Within HSE06 ΔSCF on r2SCAN+rVV10 geometries, an O atom (bonded to O and 2 Hf of the surface) of adsorbed atomic O on fluorinated monoclinic HfO2(001), with 7.6 bridging F per nm² (coverage 0.95 per nm²) (remark: not checked against measurements; one of several forms of this termination; the surface is metastable, as it has a lower form; less sure, as electrons probably drifted into a level that the hole pulls down) is found to have a core-level O 1s binding-energy shift (relative to O bonded to 2 H in gaseous H2O) of -1.57 eV. The etch step (*O)SiF3 + *Si-F → *O-*Si + SiF4(g) (SiF4 leaving, with a neighbour's F; once the site has reacted with 1 HF) on F-covered SiO₂(0001) (α-quartz, 9.7 F/nm²) (simulation box with 1.44 nm² in-plane area) was studied in r2SCAN+rVV10 (remark: this method missed its lab check on desorption), where its reaction energy (to the separated products) equals 2.80 eV.